DFT results

When GaSbZr2 in P2_1/m, #11 is calculated with r²SCAN, the mean net atomic charge of Zr from Bader analysis is 1.27 e, the mean net atomic charge of Ga from Bader analysis is -1.11 e and the mean net atomic charge of Sb from Bader analysis is -1.44 e. When NaNiUSe3 in Cmcm is calculated with r²SCAN, the mean net atomic charge of Na from Bader analysis is 0.88 e, the mean net atomic charge of Ni from Bader analysis is 0.27 e, the mean net atomic charge of U from Bader analysis is 1.89 e and the mean net atomic charge of Se from Bader analysis is -1.01 e. We ran r²SCAN on Co6AlSi in P4/mmm and found that its mean net atomic charge of Co from Bader analysis is -0.37 e, its mean net atomic charge of Al from Bader analysis is 1.96 e and its mean net atomic charge of Si from Bader analysis is 0.23 e. When Au3Cu2Zn3 in P-62m, #189 is calculated with r²SCAN, the mean net atomic charge of Cu from Bader analysis is 0.17 e, the mean net atomic charge of Au from Bader analysis is -0.61 e and the mean net atomic charge of Zn from Bader analysis is 0.50 e. We ran r2SCAN+rVV10 on Ba2LaMnSe5 in Cmc21 and found that its mean net atomic charge of Ba from Bader analysis is 1.46 e, its mean net atomic charge of La from Bader analysis is 1.83 e, its mean net atomic charge of Mn from Bader analysis is 1.08 e and its mean net atomic charge of Se from Bader analysis is -1.16 e. We ran r²SCAN on Ag2F4Mg in Cmmm, #65 and found that its mean net atomic charge of Ag from Bader analysis is 0.77 e, its mean net atomic charge of Mg from Bader analysis is 1.79 e and its mean net atomic charge of F from Bader analysis is -0.83 e. We ran r²SCAN on CaHfAsP in R3m and found that its mean net atomic charge of Ca from Bader analysis is 1.42 e, its mean net atomic charge of Hf from Bader analysis is 1.94 e, its mean net atomic charge of As from Bader analysis is -1.62 e and its mean net atomic charge of P from Bader analysis is -1.73 e. We ran r2SCAN+U on Cl6GaTlU in P-31c, #163 and found that its mean net atomic charge of Tl from Bader analysis is 0.81 e, its mean net atomic charge of Ga from Bader analysis is 0.78 e, its mean net atomic charge of U from Bader analysis is 2.43 e and its mean net atomic charge of Cl from Bader analysis is -0.67 e. We ran r²SCAN on AgCu2Sc3 in P4/mmm, #123 and found that its mean net atomic charge of Sc from Bader analysis is 1.50 e, its mean net atomic charge of Cu from Bader analysis is -1.54 e and its mean net atomic charge of Ag from Bader analysis is -1.43 e. We ran r2SCAN+rVV10 on PdPtSr6 in Amm2, #38 and found that its mean net atomic charge of Sr from Bader analysis is 0.82 e, its mean net atomic charge of Pd from Bader analysis is -2.39 e and its mean net atomic charge of Pt from Bader analysis is -2.55 e. We ran r²SCAN on Pd2PtSr in R-3m, #166 and found that its mean net atomic charge of Sr from Bader analysis is 1.38 e, its mean net atomic charge of Pd from Bader analysis is -0.38 e and its mean net atomic charge of Pt from Bader analysis is -0.63 e. We ran r²SCAN on Ag6BaIn4 in P-6, #174 and found that its mean net atomic charge of Ba from Bader analysis is 1.27 e, its mean net atomic charge of Ag from Bader analysis is -0.34 e and its mean net atomic charge of In from Bader analysis is 0.19 e. When Au7ZnIn2Sb2 in I4/mmm is calculated with r²SCAN, the mean net atomic charge of Au from Bader analysis is -0.45 e, the mean net atomic charge of Zn from Bader analysis is 0.68 e, the mean net atomic charge of In from Bader analysis is 0.71 e and the mean net atomic charge of Sb from Bader analysis is 0.52 e. We ran r²SCAN on Pd5RhTi2 in Pbam, #55 and found that its mean net atomic charge of Ti from Bader analysis is 1.58 e, its mean net atomic charge of Rh from Bader analysis is -0.58 e and its mean net atomic charge of Pd from Bader analysis is -0.52 e. When GaMgPt2 in I4/mmm, #139 is calculated with r²SCAN, the mean net atomic charge of Mg from Bader analysis is 1.64 e, the mean net atomic charge of Pt from Bader analysis is -1.13 e and the mean net atomic charge of Ga from Bader analysis is 0.62 e. We ran r²SCAN on Co5Fe in C2/m, #12 and found that its mean net atomic charge of Fe from Bader analysis is 0.26 e and its mean net atomic charge of Co from Bader analysis is -0.05 e. When Cr3CuO8 in C2/m, #12 is calculated with r2SCAN+U, the mean net atomic charge of Cu from Bader analysis is 1.04 e, the mean net atomic charge of Cr from Bader analysis is 2.11 e and the mean net atomic charge of O from Bader analysis is -0.92 e. We ran r²SCAN on SnV3 in Pm-3n, #223 and found that its mean net atomic charge of V from Bader analysis is 0.42 e and its mean net atomic charge of Sn from Bader analysis is -1.27 e. When Al2Mg15Sr2 in R-3m, #166 is calculated with r²SCAN, the mean net atomic charge of Sr from Bader analysis is 1.28 e, the mean net atomic charge of Mg from Bader analysis is 0.84 e and the mean net atomic charge of Al from Bader analysis is -1.66 e. We ran r²SCAN on Au2CoTa in P4mm, #99 and found that its mean net atomic charge of Ta from Bader analysis is 1.30 e, its mean net atomic charge of Co from Bader analysis is -0.14 e and its mean net atomic charge of Au from Bader analysis is -0.58 e. We ran r²SCAN on CaCu3In2 in Cmcm and found that its mean net atomic charge of Ca from Bader analysis is 1.41 e, its mean net atomic charge of Cu from Bader analysis is -0.47 e and its mean net atomic charge of In from Bader analysis is 0.00 e. When tantalum oxytrifluoride in P4_2/mnm, #136 is calculated with r2SCAN+rVV10, the mean net atomic charge of Ta from Bader analysis is 3.18 e, the mean net atomic charge of O from Bader analysis is -1.18 e and the mean net atomic charge of F from Bader analysis is -0.67 e. When AlBa2Ge in Amm2, #38 is calculated with r²SCAN, the mean net atomic charge of Ba from Bader analysis is 1.11 e, the mean net atomic charge of Al from Bader analysis is -0.18 e and the mean net atomic charge of Ge from Bader analysis is -2.04 e. We ran r²SCAN on CoCuPd in P4/nmm, #129 and found that its mean net atomic charge of Co from Bader analysis is 0.24 e, its mean net atomic charge of Pd from Bader analysis is -0.37 e and its mean net atomic charge of Cu from Bader analysis is 0.13 e. We ran r2SCAN+rVV10 on AgSn3Te4 in I4/mmm and found that its mean net atomic charge of Ag from Bader analysis is 0.23 e, its mean net atomic charge of Sn from Bader analysis is 0.71 e and its mean net atomic charge of Te from Bader analysis is -0.59 e. We ran r²SCAN on FeMo2Nb3 in Cmmm, #65 and found that its mean net atomic charge of Nb from Bader analysis is 0.63 e, its mean net atomic charge of Mo from Bader analysis is -0.62 e and its mean net atomic charge of Fe from Bader analysis is -0.64 e. We ran r²SCAN on CuGa4PdSc2 in Amm2, #38 and found that its mean net atomic charge of Sc from Bader analysis is 1.55 e, its mean net atomic charge of Pd from Bader analysis is -1.25 e, its mean net atomic charge of Cu from Bader analysis is -0.71 e and its mean net atomic charge of Ga from Bader analysis is -0.29 e. When Ba5P4 in Cmce, #64 is calculated with r2SCAN+rVV10, the mean net atomic charge of Ba from Bader analysis is 1.27 e and the mean net atomic charge of P from Bader analysis is -1.59 e. When CuEuGa3 in I4mm, #107 is calculated with r²SCAN, the mean net atomic charge of Eu from Bader analysis is 1.33 e, the mean net atomic charge of Cu from Bader analysis is -0.56 e and the mean net atomic charge of Ga from Bader analysis is -0.26 e. When F6RaTi in R-3m, #166 is calculated with r²SCAN, the mean net atomic charge of Ra from Bader analysis is 1.82 e, the mean net atomic charge of Ti from Bader analysis is 2.54 e and the mean net atomic charge of F from Bader analysis is -0.73 e. When Cr3NPt in P-4m2, #115 is calculated with r²SCAN, the mean net atomic charge of Cr from Bader analysis is 1.10 e, the mean net atomic charge of Pt from Bader analysis is -1.60 e and the mean net atomic charge of N from Bader analysis is -1.70 e. When Fe3Ni3Pt2 in Pmmm, #47 is calculated with r²SCAN, the mean net atomic charge of Fe from Bader analysis is 0.63 e, the mean net atomic charge of Ni from Bader analysis is 0.04 e and the mean net atomic charge of Pt from Bader analysis is -1.01 e.